Q: What does GGA-PBEsol give for ordered In0.75Ga0.25N (space group C2/m) ((001) biaxial strain, ε = -1.6%)?
A: The longest Ga bond length in the first coordination shell is 2.255 Å and the lattice strain perpendicular to the (001) planes is 1.223 %.

Q: What does GGA-PBE give for AlGa3In2N6 (space group Cm) (under uniaxial strain of +0.5% in the [100] direction)?
A: The longest Ga bond length in the first coordination shell is 2.040 Å and the average lateral strain is -0.127 %.

Task: estimate the GGA-PBE result for AsGa3Sb2 (space group Imm2) (under uniaxial strain of -0.5% in the [010] direction).
Answer: longest Ga bond length in the first coordination shell 2.685 Å and average lateral strain 0.110 %

Task: estimate the GGA-PBEsol result for Al3Ga2InN6 (space group Cm) (under uniaxial strain of -1.5% in the [100] direction).
Answer: longest Ga bond length in the first coordination shell 1.967 Å and average lateral strain 0.393 %

Task: estimate the GGA-PBE result for AsClGaLi (space group I212121) (biaxially strained by +2% in the (010) plane, cell otherwise fixed) (remark: doubtful).
Answer: longest Ga bond length in the first coordination shell 2.709 Å

Task: estimate the GGA-PBE result for Al2AsGa2P3 (space group Fmm2) (under uniaxial strain of -1% in the [010] direction).
Answer: longest Ga bond length in the first coordination shell 2.466 Å and average lateral strain 0.230 %

Task: estimate the r²SCAN result for Au2GaInO4 (space group C2/m) (under uniaxial strain of -3% in the [001] direction).
Answer: longest Ga bond length in the first coordination shell 2.047 Å and average lateral strain 0.848 %

Task: estimate the GGA-PBEsol result for ordered Ga0.75Al0.25As (space group Pm) ((001) biaxial strain, ε = +1%).
Answer: longest Ga bond length in the first coordination shell 2.481 Å and lattice strain perpendicular to the (001) planes -0.430 %